Cs2SrPuO4 in P2/m, monoclinic was studied in hybrid DFT (HSE06), where its calculated band gap E_g equals 3.06 eV. TlFeBr5 in P-1, triclinic was studied in hybrid DFT (HSE06), where its calculated band gap E_g equals 2.20 eV. K3Ag2Cl7 in I4/mmm, tetragonal was studied in hybrid DFT (HSE06), where its calculated band gap E_g equals 0.00 eV. Within GW (G₀W₀@r²SCAN), FeZrF6 in P-1, triclinic is found to have a calculated band gap E_g of 5.31 eV.